Task: estimate the SevenNet-0 (machine-learned potential) result for SnGe2S3 [P4/mmm].
Answer: E_f -0.2 eV atom⁻¹